First-principles data

Formula; Case; Method; Remark; Result
Y at the bcc Mo Σ11 (332)[1-10] symmetric tilt boundary; solute coverage of one atom per 0.93 nm²; r2SCAN meta-GGA; only its sign was checked against measurements; "Rice-Wang strengthening energy per solute atom (positive = strengthening, negative = embrittling), solute left at its as-cleaved site -1.07 eV; change in work of separation per area, solute retained at the site exposed by cleavage -0.18 J/m²"
Cr at the Σ5 symmetric tilt grain boundary on the (210) plane with [001] tilt axis in fcc Cu; solute coverage of one atom per 0.86 nm²; r2SCAN meta-GGA; only its sign was checked against measurements; "Rice-Wang ΔW_sep per solute, most favorable free-surface site on either side of the fracture (< 0 embrittling) 0.11 eV; change in ideal work of separation per area, solute in its most stable free-surface site on either side 0.02 J/m²"